- BaLaNiNbO<sub>6</sub> in P1: r²SCAN+U C<sub>24</sub> -5.5 GPa, C<sub>25</sub> 1.6 GPa, C<sub>26</sub> 5.1 GPa, C<sub>34</sub> -9.1 GPa, C<sub>35</sub> 1.5 GPa, C<sub>36</sub> -4.0 GPa
- intermetallic Mg<sub>2</sub>TiRh<sub>2</sub> in Cmmm: DFT-r2SCAN mean atomic volume 17.1 Å3/atom
- BaSn4Bi in Immm: DFT-r2SCAN mean atomic volume 31.9 Å3/atom
- D019 Ti<sub>3</sub>In in P6<sub>3</sub>/mmc: DFT-r2SCAN C<sub>11</sub> 187 GPa, C<sub>12</sub> 90.1 GPa, C<sub>13</sub> 66.2 GPa, C<sub>33</sub> 229 GPa, C<sub>44</sub> 40.0 GPa
- yttrium neptunium nitride Y<sub>2</sub>NpN<sub>4</sub> in Pbam: r²SCAN shifted to the HSE06 gap refractive index extrapolated to infinite wavelength 2.69, electronic contribution to the dielectric constant 7.26, n at 589 nm 2.85, birefringence Δn at long wavelengths 0.069, birefringence at a wavelength of 589 nm 0.061, direct optical absorption onset E<sub>onset</sub> at 1 μm⁻¹ 2.89 eV
- Sc<sub>2</sub>PTe in R-3m: DFT-r2SCAN CIE L* 64, CIELAB a* (+ red, − green) 3, CIELAB b* 1, colour coordinate C* (CIELAB) 3
- intermetallic TiNi<sub>9</sub>Al<sub>2</sub> in P4/mmm: DFT-r2SCAN resistivity × MFP, worst axis 23.4 ×10⁻¹⁶ Ω m², spin polarisation of the current -1 %
- AgSbS<sub>3</sub> in R-3: r²SCAN+rVV10 mean net atomic charge of Ag from Bader analysis 0.45 e, mean net atomic charge of Sb from Bader analysis 1.69 e, mean net atomic charge of S from Bader analysis -0.71 e